Calculations on gaseous IrO2H2⁻ (triplet, anion of: dihydridodioxoiridium) with PBE0-D3(BJ)//ωB97X-D3(BJ) (remark: a ground state's spin is unsure) yield a singlet–triplet splitting ΔE_ST (singlet minus triplet, no ZPE) of 0.17 eV.
With r2SCAN-D4//ωB97X-D3(BJ), we obtain for gaseous WH2Cl2 (name: dichlorodihydridotungsten) (remark: the singlet is spin-contaminated, so the true gap is probably about twice this) a singlet–triplet splitting ΔE_ST (singlet minus triplet, no ZPE) of 0.30 eV.
With PBE0-D3(BJ)//ωB97X-D3(BJ), we obtain for gaseous ZrH⁺ (triplet, cation of: zirconium monohydride) (remark: the singlet is spin-contaminated, so the true gap is probably about twice this) a singlet–triplet splitting ΔE_ST (singlet minus triplet, no ZPE) of 0.24 eV.
Calculations on gaseous WCl2(NH2)⁺ (triplet, cation of: amidodichlorotungsten) with B2GP-PLYP-D3(BJ)//ωB97X-D3(BJ) (remark: the singlet is spin-contaminated, so the true gap may differ much; a ground state's spin is unsure) yield a singlet–triplet splitting ΔE_ST (singlet minus triplet, no ZPE) of 0.09 eV.
With B2GP-PLYP-D3(BJ)//ωB97X-D3(BJ), we obtain for gaseous CuF(OH)⁺ (triplet, cation of: fluoro(hydroxo)copper) (remark: the singlet is spin-contaminated, so the true gap is probably about twice this; a ground state's spin is unsure) a singlet–triplet splitting ΔE_ST (singlet minus triplet, no ZPE) of 0.03 eV.
Calculations on gaseous WF2Cl3⁻ (triplet, anion of: trichlorodifluorotungsten) with ωB97M-V//ωB97X-D3(BJ) (remark: the singlet is spin-contaminated, so the true gap is probably about twice this) yield a singlet–triplet splitting ΔE_ST (singlet minus triplet, no ZPE) of 0.28 eV.
With r2SCAN-D4//ωB97X-D3(BJ), we obtain for gaseous SiH3OO⁺ (triplet, cation of: silylperoxyl radical) (remark: the singlet is spin-contaminated, so the true gap is probably about twice this; the ion is at best metastable) a singlet–triplet splitting ΔE_ST (singlet minus triplet, no ZPE) of 0.45 eV.
Calculations on gaseous VCp2⁺ (triplet, cation of: bis(cyclopentadienyl)vanadium) with r2SCAN-D4//ωB97X-D3(BJ) (remark: the singlet is spin-contaminated, so the true gap is probably about twice this) yield a singlet–triplet splitting ΔE_ST (singlet minus triplet, no ZPE) of 0.28 eV.
Calculations on gaseous Ru(dmae)2 (name: bis(2-dimethylaminoethoxo)ruthenium) with r2SCAN-D4//ωB97X-D3(BJ) (remark: the singlet is spin-contaminated, so the true gap may differ much; a ground state's spin is unsure) yield a singlet–triplet splitting ΔE_ST (singlet minus triplet, no ZPE) of 0.03 eV.
Calculations on gaseous Ti(NEtMe)2 (name: bis(ethylmethylamido)titanium) with r2SCAN-D4//ωB97X-D3(BJ) (remark: the singlet is spin-contaminated, so the true gap is probably about twice this) yield a singlet–triplet splitting ΔE_ST (singlet minus triplet, no ZPE) of 0.32 eV.
With r2SCAN-D4//ωB97X-D3(BJ), we obtain for gaseous Cu(OMe)2⁺ (triplet, cation of: dimethoxocopper) (remark: the singlet is spin-contaminated, so the true gap is probably about twice this; a ground state's spin is unsure) a singlet–triplet splitting ΔE_ST (singlet minus triplet, no ZPE) of 0.09 eV.
Calculations on gaseous MoCpCl(CO) (name: carbonylchloro(cyclopentadienyl)molybdenum) with ωB97M-V//ωB97X-D3(BJ) (remark: the singlet is spin-contaminated, so the true gap is probably about twice this) yield a singlet–triplet splitting ΔE_ST (singlet minus triplet, no ZPE) of 0.19 eV.
Calculations on gaseous Ir(NH2) (name: amidoiridium) with r2SCAN-D4//ωB97X-D3(BJ) (remark: the singlet is spin-contaminated, so the true gap is probably about twice this) yield a singlet–triplet splitting ΔE_ST (singlet minus triplet, no ZPE) of 0.24 eV.
With ωB97M-V//ωB97X-D3(BJ), we obtain for gaseous TaO⁺ (triplet, cation of: tantalum monoxide) (remark: the singlet is spin-contaminated, so the true gap is probably about twice this) a singlet–triplet splitting ΔE_ST (singlet minus triplet, no ZPE) of 0.09 eV.
Calculations on gaseous Mo(PF3)2 (name: bis(trifluorophosphine)molybdenum) with B2GP-PLYP-D3(BJ)//ωB97X-D3(BJ) (remark: a ground state's spin is unsure) yield a singlet–triplet splitting ΔE_ST (singlet minus triplet, no ZPE) of 0.05 eV.
Calculations on gaseous NiMe⁻ (triplet, anion of: methylnickel) with ωB97M-V//ωB97X-D3(BJ) (remark: the singlet is spin-contaminated, so the true gap is probably about twice this; a ground state's spin is unsure) yield a singlet–triplet splitting ΔE_ST (singlet minus triplet, no ZPE) of 0.13 eV.
Calculations on gaseous SbClBr⁻ (triplet, anion of: bromochloroantimony) with r2SCAN-D4//ωB97X-D3(BJ) (remark: a ground state's spin is unsure) yield a singlet–triplet splitting ΔE_ST (singlet minus triplet, no ZPE) of 0.14 eV.
With B2GP-PLYP-D3(BJ)//ωB97X-D3(BJ), we obtain for gaseous WCl(OH) (name: chloro(hydroxo)tungsten) (remark: the singlet is spin-contaminated, so the true gap is probably about twice this; a ground state's spin is unsure) a singlet–triplet splitting ΔE_ST (singlet minus triplet, no ZPE) of 0.28 eV.
With B2GP-PLYP-D3(BJ)//ωB97X-D3(BJ), we obtain for gaseous Ir(O)H (name: hydridooxoiridium) (remark: the singlet is spin-contaminated, so the true gap may differ much) a singlet–triplet splitting ΔE_ST (singlet minus triplet, no ZPE) of 0.17 eV.
Calculations on gaseous W(NO)⁻ (triplet, anion of: nitrosyltungsten) with r2SCAN-D4//ωB97X-D3(BJ) (remark: the singlet is spin-contaminated, so the true gap is probably about twice this; a ground state's spin is unsure) yield a singlet–triplet splitting ΔE_ST (singlet minus triplet, no ZPE) of 0.15 eV.
Calculations on gaseous W(OMe)2 (name: dimethoxotungsten) with PBE0-D3(BJ)//ωB97X-D3(BJ) (remark: the singlet is spin-contaminated, so the true gap is probably about twice this; a ground state's spin is unsure) yield a singlet–triplet splitting ΔE_ST (singlet minus triplet, no ZPE) of 0.25 eV.
Calculations on gaseous RhBr2⁻ (triplet, anion of: rhodium dibromide) with B2GP-PLYP-D3(BJ)//ωB97X-D3(BJ) (remark: the singlet is spin-contaminated, so the true gap is probably about twice this) yield a singlet–triplet splitting ΔE_ST (singlet minus triplet, no ZPE) of 0.47 eV.
Calculations on gaseous MoF4Cl⁻ (triplet, anion of: chlorotetrafluoromolybdenum) with ωB97M-V//ωB97X-D3(BJ) (remark: the singlet is spin-contaminated, so the true gap is probably about twice this) yield a singlet–triplet splitting ΔE_ST (singlet minus triplet, no ZPE) of 0.38 eV.
With PBE0-D3(BJ)//ωB97X-D3(BJ), we obtain for gaseous ZrF⁺ (triplet, cation of: zirconium monofluoride) (remark: the singlet is spin-contaminated, so the true gap is probably about twice this) a singlet–triplet splitting ΔE_ST (singlet minus triplet, no ZPE) of 0.22 eV.
With ωB97M-V//ωB97X-D3(BJ), we obtain for gaseous RhO(OH) (name: hydroxooxorhodium) (remark: the singlet is spin-contaminated, so the true gap is probably about twice this) a singlet–triplet splitting ΔE_ST (singlet minus triplet, no ZPE) of 0.20 eV.
Calculations on gaseous RhO3⁻ (triplet, anion of: rhodium trioxide) with ωB97M-V//ωB97X-D3(BJ) (remark: the singlet is spin-contaminated, so the true gap is probably about twice this) yield a singlet–triplet splitting ΔE_ST (singlet minus triplet, no ZPE) of 0.37 eV.
With PBE0-D3(BJ)//ωB97X-D3(BJ), we obtain for gaseous Zr(NEt2)⁺ (triplet, rearranged, cation of: (diethylamido)zirconium) (remark: the singlet is spin-contaminated, so the true gap is probably about twice this) a singlet–triplet splitting ΔE_ST (singlet minus triplet, no ZPE) of 0.22 eV.
Calculations on gaseous ZrBr⁻ (triplet, anion of: zirconium monobromide) with PBE0-D3(BJ)//ωB97X-D3(BJ) (remark: the singlet is spin-contaminated, so the true gap is probably about twice this) yield a singlet–triplet splitting ΔE_ST (singlet minus triplet, no ZPE) of 0.28 eV.
With r2SCAN-D4//ωB97X-D3(BJ), we obtain for gaseous PdO(OH)⁻ (triplet, anion of: hydroxooxopalladium) (remark: the singlet is spin-contaminated, so the true gap is probably about twice this) a singlet–triplet splitting ΔE_ST (singlet minus triplet, no ZPE) of 0.32 eV.
Calculations on gaseous Al(NH3)⁻ (triplet, in loosely held pieces, anion of: amminealuminium) with ωB97M-V//ωB97X-D3(BJ) (remark: the singlet is spin-contaminated, so the true gap is probably about twice this) yield a singlet–triplet splitting ΔE_ST (singlet minus triplet, no ZPE) of 0.22 eV.
Calculations on gaseous IrOF2⁻ (triplet, anion of: difluorooxoiridium) with r2SCAN-D4//ωB97X-D3(BJ) (remark: the singlet is spin-contaminated, so the true gap may differ much) yield a singlet–triplet splitting ΔE_ST (singlet minus triplet, no ZPE) of 0.18 eV.
With ωB97M-V//ωB97X-D3(BJ), we obtain for gaseous Mo(iPrCp)H2⁺ (triplet, rearranged, cation of: dihydrido(isopropylcyclopentadienyl)molybdenum) a singlet–triplet splitting ΔE_ST (singlet minus triplet, no ZPE) of 0.27 eV and an electronic energy of the quintet relative to the triplet of 0.44 eV.